Computed values

Within r²SCAN+rVV10, MgGa2SnAs4 (I-42m) is found to have a volume of 24.8 Å³ per atom.
Within r²SCAN, tetragonal Ta$_5$Ga$_3$ intermetallic (I4/mcm, no. 140) is found to have a volume of 16.6 Å³ per atom.
monoclinic strontium gallium phosphide Sr$_3$Ga$_2$P$_4$ (C2/c, no. 15) was studied in HSE06, where its volume equals 24.9 Å³ per atom.
tetragonal Ba$_{24}$Ge$_7$O$_{36}$(PO$_4$) (I-4m2, no. 119) was studied in r²SCANh, where its volume equals 17.2 Å³ per atom.
Within r²SCAN+rVV10, monoclinic As$_2$Se$_2$S (C2/m, no. 12) is found to have a volume of 23.7 Å³ per atom.
tetragonal ordered Cu$_2$Mg$_{0.0625}$Hg$_{0.9375}$O$_4$ (I-4, no. 82) was studied in r²SCAN+U, where its volume equals 11.0 Å³ per atom.
Sc3AgN (#15) was studied in r²SCAN, where its volume equals 17.1 Å³ per atom.
Within r²SCAN, Ta11V4 (P42/mnm) is found to have a volume of 17.1 Å³ per atom.
Within r²SCAN, Zr3SnO8 (P-1) is found to have a volume of 11.8 Å³ per atom.
Within r²SCAN+rVV10, tetragonal BaCu$_4$Al$_8$ intermetallic (I4/mmm, no. 139) is found to have a volume of 15.9 Å³ per atom.
Within r²SCAN, orthorhombic ordered Ge$_{0.25}$Si$_{0.75}$O$_2$ (Immm, no. 71) is found to have a volume of 8.2 Å³ per atom.
Within r²SCAN, monoclinic Cu$_2$ZrSe$_2$S (C2/m, no. 12) is found to have a volume of 20.5 Å³ per atom.